We ran DFT (r2SCAN) on Hf on Al's site in AlSb (F-43m) (charge +1) and found that its displacement of Hf from the lattice site is 0.00 Å.